First-principles data

crystal  space group  system  functional  result
tetragonal Sr$_{5}$CaSn$_{2}$O$_{2}$  I4/mmm, #139  -  PBEsol  E$_{form}$ -1.6 eV per atom
monoclinic CH$_{4}$  C2/c, #15  P = 8 GPa  r²SCAN+rVV10  theoretical lowest direct bandgap 8.898 eV